{"formula": "CuInOS", "sg": "Pmm2", "xc": "MACE-MPA-0 (machine-learned potential)", "softest optical mode frequency at q = 0 (negative if unstable) [cm⁻¹]": 42.38}
{"formula": "CdCoO2", "sg": "P-4m2", "xc": "SevenNet-l3i5 (machine-learned potential)", "remark": "not the ground state", "softest optical mode frequency at q = 0 (negative if unstable) [cm⁻¹]": 88.74}
{"formula": "Mo₆RhPt", "sg": "P4/mmm", "xc": "PET-MAD-S 1.6 (machine-learned potential)", "softest optical mode frequency at q = 0 (negative if unstable) [cm⁻¹]": 86.34}
{"formula": "Li2SrTa2O7", "sg": "I4/mmm", "case": "+1.2% biaxial strain in the (001) plane", "xc": "SevenNet-l3i5 (machine-learned potential)", "softest optical mode frequency at q = 0 (negative if unstable) [cm⁻¹]": 55.89}
{"formula": "ordered Ga₀.₇₅Al₀.₂₅Sb", "sg": "P3m1", "xc": "LDA", "softest optical mode frequency at q = 0 (negative if unstable) [cm⁻¹]": 35.63}
{"formula": "SMoO₆", "sg": "P2₁/m", "xc": "SevenNet-l3i5 (machine-learned potential)", "softest optical mode frequency at q = 0 (negative if unstable) [cm⁻¹]": -649.6}
{"formula": "ZnGaAl", "sg": "R-3m", "xc": "PET-OMat-S (machine-learned potential)", "softest optical mode frequency at q = 0 (negative if unstable) [cm⁻¹]": 24.95}
{"formula": "ScGaAl₂N₄", "sg": "Pm", "case": "uniaxial [010] strain of +2.25%", "xc": "PBEsol", "softest optical mode frequency at q = 0 (negative if unstable) [cm⁻¹]": 153.0, "average high-frequency dielectric constant": 5.584, "long-wavelength refractive index n∞ averaged over polarisation directions": 2.363}
{"formula": "cesium iodide", "sg": "Fm3̄m", "case": "-3% equibiaxial strain in (001)", "xc": "PBE", "softest optical mode frequency at q = 0 (negative if unstable) [cm⁻¹]": 46.68}
{"formula": "SnSi3", "sg": "P3m1", "case": "on the lattice of GeSi3", "xc": "GFN1-xTB (tight binding)", "softest optical mode frequency at q = 0 (negative if unstable) [cm⁻¹]": 18.53}
{"formula": "RuCuAl4", "sg": "P4/nmm", "case": "+2% biaxial strain in the (001) plane", "xc": "PBE", "softest optical mode frequency at q = 0 (negative if unstable) [cm⁻¹]": -34.85}
{"formula": "ZrNiSi2", "sg": "P4/mmm", "xc": "WC", "softest optical mode frequency at q = 0 (negative if unstable) [cm⁻¹]": -77.04}
{"formula": "V₄C₃Si", "sg": "P6₃/mmc", "case": "lattice parameters set to Nb₄C₃Si values", "xc": "PBEsol", "softest optical mode frequency at q = 0 (negative if unstable) [cm⁻¹]": 30.18}
{"formula": "Y₃ScIn₄Ga₄N₁₂", "sg": "P3m1", "case": "lattice parameters set to Y₃ScIn₄Al₄N₁₂ values", "xc": "PBEsol", "softest optical mode frequency at q = 0 (negative if unstable) [cm⁻¹]": 101.1}
{"formula": "CuAu-ordered Ga2AsSb", "sg": "P-4m2", "case": "-1.2% biaxial strain in the (001) plane", "xc": "PBEsol", "softest optical mode frequency at q = 0 (negative if unstable) [cm⁻¹]": 57.17}
{"formula": "In₃AsSb₂", "sg": "Imm2", "xc": "PBEsol", "softest optical mode frequency at q = 0 (negative if unstable) [cm⁻¹]": 39.48}
{"formula": "WSeTe", "sg": "P-6m2", "case": "+1% biaxial strain in the (0001) plane", "xc": "rev-vdW-DF2", "softest optical mode frequency at q = 0 (negative if unstable) [cm⁻¹]": 22.53}
{"formula": "TiAl2", "sg": "Cmmm", "case": "+1.2% uniaxial strain along [100]", "xc": "PET-OMat-S (machine-learned potential)", "softest optical mode frequency at q = 0 (negative if unstable) [cm⁻¹]": 208.6}
{"formula": "bismuth telluride chloride", "sg": "P6₃mc", "case": "+0.8% equibiaxial strain in (0001)", "xc": "PBE+D3(BJ)", "softest optical mode frequency at q = 0 (negative if unstable) [cm⁻¹]": 21.02}
{"formula": "half-Heusler LuPtSb", "sg": "F-43m", "xc": "PW91", "softest optical mode frequency at q = 0 (negative if unstable) [cm⁻¹]": 128.9}
{"formula": "Zr₂NbSnTe₈", "sg": "P2/m", "xc": "MACE-MPA-0 (machine-learned potential)", "remark": "doubtful: it relaxed to a cell whose proportions differ from the given one's by over 8%", "softest optical mode frequency at q = 0 (negative if unstable) [cm⁻¹]": -32.06}
{"formula": "tetragonal NbRu", "case": "external pressure of 12 GPa", "xc": "PBEsol", "softest optical mode frequency at q = 0 (negative if unstable) [cm⁻¹]": 160.9}
{"formula": "CdSnSi₂O₇", "sg": "C2", "xc": "PBE", "softest optical mode frequency at q = 0 (negative if unstable) [cm⁻¹]": 44.56}
{"formula": "In₃Ga₂AlSb₆", "sg": "C2", "xc": "PET-OMat-S (machine-learned potential)", "softest optical mode frequency at q = 0 (negative if unstable) [cm⁻¹]": 42.71}